bare monoclinic HfO2(-111), Cl atom (bonded to 2 Hf of the surface) of the adsorbed product of the step SiCl4 → SiCl3* + Cl*, coverage 0.76 per nm²; r2SCAN on r2SCAN+rVV10 geometries (remark: the product may have lower forms); Bader effective charge of chlorine in the ground state: -0.70 e; Bader charge on core-ionised Cl, counting the hole's positive charge: 0.02 e; adsorbate's uptake of Bader electrons in response to core ionisation (overstates the charge transfer): 0.24
bare Si(100) in the p(2×2) buckled-dimer reconstruction, Cl atom (bonded to Mo) of intact adsorbed MoCl5, adsorbed at an areal density of 0.85/nm²; r2SCAN on r2SCAN+rVV10 geometries (remark: may be in another magnetic state; at best metastable, as a reacted form is lower; less sure, as electrons probably drifted into a level that the hole pulls down); Bader charge on core-ionised Cl, counting the hole's positive charge: 0.09 e; adsorbate's uptake of Bader electrons in response to core ionisation (overstates the charge transfer): 0.69
bixbyite (Ia-3) Y2O3 with a hydroxylated (111) face carrying bridging OH at an areal density of 3.1 nm⁻², Cl atom (in ClMoO2; bonded to Mo, and to Y of the surface) of reacted MoO2Cl2 (split into ClMoO2 (on O and Y) and Cl (on Y)), adsorbed at an areal density of 0.52/nm²; r2SCAN on r2SCAN+rVV10 geometries (remark: other products may be lower); Bader effective charge of chlorine in the ground state: -0.65 e; Bader charge on core-ionised Cl, counting the hole's positive charge: 0.04 e; adsorbate's uptake of Bader electrons in response to core ionisation (overstates the charge transfer): 0.27
fluorinated wurtzite ZnO(10-10) with 11.9 F per nm², Cl atom (in Cl2HSi; bonded to Si; Cl-Si 2.07 Å) of reacted SiHCl3 (split into Cl2HSi (on O) and Cl (on Zn)), adsorbed at an areal density of 0.75/nm²; r2SCAN on r2SCAN+rVV10 geometries (remark: the surface is metastable, as it has a lower form; other products may be lower); Bader effective charge of chlorine in the ground state: -0.71 e; Bader charge on core-ionised Cl, counting the hole's positive charge: 0.02 e; adsorbate's uptake of Bader electrons in response to core ionisation (overstates the charge transfer): 0.16
bare bixbyite In2O3(111), Cl atom (in Cl3Hf; bonded to Hf) of reacted HfCl4 (split into Cl3Hf (on In and O) and Cl (on In)), coverage 0.56 per nm²; r2SCAN on r2SCAN+rVV10 geometries (remark: other products may be lower); Bader effective charge of chlorine in the ground state: -0.60 e; Bader charge on core-ionised Cl, counting the hole's positive charge: 0.11 e; adsorbate's uptake of Bader electrons in response to core ionisation (overstates the charge transfer): 0.27
CoSi2(111) without adsorbates, its outer trilayer consisting of one Co plane between two Si planes, Cl atom (in Cl2MoO; bonded to Mo, and to Si of the surface) of reacted MoOCl4 (split into Cl2MoO (on Co and Si), Cl (on Si) and Cl (on Co and Si)), adsorbed at an areal density of 0.91/nm²; r2SCAN on r2SCAN+rVV10 geometries (remark: other products may be lower); Bader effective charge of chlorine in the ground state: -0.68 e; Bader charge on core-ionised Cl, counting the hole's positive charge: -0.07 e; adsorbate's uptake of Bader electrons in response to core ionisation (overstates the charge transfer): 0.58
clean Ir(111), Cl atom (bonded to Ge, and to Ir of the surface; one of 3 alike) of intact adsorbed GeCl4, adsorbed at an areal density of 0.98/nm²; r2SCAN on r2SCAN+rVV10 geometries (remark: partly dissociated, with a bond stretched by over 18%; at best metastable, as a reacted form is lower); Bader effective charge of chlorine in the ground state: -0.45 e; Bader charge on core-ionised Cl, counting the hole's positive charge: 0.01 e; adsorbate's uptake of Bader electrons in response to core ionisation (overstates the charge transfer): 0.66; highest minus lowest initial-state Cl 2p3/2 core-level shift (CLS) among like atoms: 0.05 eV